{"formula": "SrVSe3", "sg": "P21", "xc": "r2SCAN", "E_f [eV/atom]": -1.35}
{"formula": "clinopyroxene SrMnGe2O6", "xc": "r²SCAN+U", "E_f [eV/atom]": -2.32}
{"formula": "tetradymite-type Sb2Te2Se", "sg": "R-3m", "xc": "r²SCAN+rVV10", "E_f [eV/atom]": -0.20}
{"formula": "ScMoO4", "sg": "#2", "case": "spin-unpolarized", "xc": "r2SCAN", "E_f [eV/atom]": -2.82}
{"formula": "CuMg2CoN2", "sg": "#47", "xc": "r2SCAN", "E_f [eV/atom]": -0.33}
{"formula": "YPtAs", "sg": "#194", "xc": "rev-vdW-DF2", "E_f [eV/atom]": -1.25}
{"formula": "Mg6Rh5", "sg": "#71", "xc": "r2SCAN", "E_f [eV/atom]": -0.42}
{"formula": "ordered Cd0.8Zn0.2Te", "sg": "#82", "xc": "r2SCAN", "E_f [eV/atom]": -0.57}
{"formula": "ThTiO4", "sg": "#88", "xc": "r2SCAN", "E_f [eV/atom]": -3.75}
{"formula": "orthorhombic Tb2TiO5", "xc": "r²SCANh", "E_f [eV/atom]": -3.78}
{"formula": "BiIn3Te2", "sg": "#164", "xc": "r²SCAN+rVV10", "E_f [eV/atom]": -0.27}
{"formula": "SmIrSb", "sg": "Pnma", "xc": "r2SCAN", "E_f [eV/atom]": -1.00}
{"formula": "SrZn4Ge2", "sg": "#65", "xc": "r2SCAN", "E_f [eV/atom]": -0.26}
{"formula": "Hf2TiO6", "sg": "#60", "xc": "r²SCANh", "E_f [eV/atom]": -3.66}
{"formula": "ReAlGe", "sg": "#129", "xc": "r2SCAN", "E_f [eV/atom]": -0.23}
{"formula": "ordered ZnSe0.8S0.2", "sg": "#160", "xc": "r²SCAN+rVV10", "E_f [eV/atom]": -0.85}